Computed values

Task: estimate the PBE0-D3(BJ)//ωB97X-D3(BJ) result for the gas-phase dissociative ionization e⁻ + IrOCl → IrCl + O⁺ + 2 e⁻ (remark: not checked against measurements).
Answer: 0 K thermochemical threshold energy 18.90 eV

Task: estimate the CCSD(T)//ωB97X-D3(BJ) result for the gas-phase dissociative electron attachment e⁻ + SiH3(SMe) → SiH3 + SMe⁻ (remark: not checked against measurements).
Answer: 0 K thermochemical threshold energy 1.75 eV

Q: What does r²SCAN-D4//ωB97X-D3(BJ) give for the gas-phase dissociative electron attachment e⁻ + Ta(NtBu)F → TaF⁻ + NtBu (remark: not checked against measurements)?
A: The 0 K thermochemical threshold energy is 5.30 eV.

Task: estimate the PBE0-D3(BJ)//ωB97X-D3(BJ) result for dissociative electron capture by PdH yielding Pd⁻ + H in the gas phase (remark: not checked against measurements).
Answer: 0 K thermochemical threshold energy 1.73 eV

Task: estimate the r²SCAN-D4//ωB97X-D3(BJ) result for dissociative attachment (e + TaH → Ta + H⁻, gas phase) (remark: not checked against measurements; a ground state's spin is unsure; an atom's spin-orbit lowering may be too small).
Answer: 0 K thermochemical threshold energy 1.94 eV

Task: estimate the CCSD(T)//ωB97X-D3(BJ) result for the loss of H⁻ from RhH(CO)$_2$ on gas-phase electron attachment to leave neutral Rh(CO)$_2$ (remark: not checked against measurements).
Answer: 0 K thermochemical threshold energy 2.26 eV

Task: estimate the ωB97M-V//ωB97X-D3(BJ) result for the gas-phase dissociative electron attachment e⁻ + SnH3(NHMe) → SnH3 + NHMe⁻ (remark: not checked against measurements).
Answer: 0 K thermochemical threshold energy 2.40 eV

Q: What does r²SCAN-D4//ωB97X-D3(BJ) give for gas-phase negative ion formation via e⁻ + CH$_2$SiH$_3$ → SiH$_2$CH$_2$⁻ + H (parent molecule: silylmethyl radical) (remark: not checked against measurements)?
A: The 0 K thermochemical threshold energy is 2.19 eV.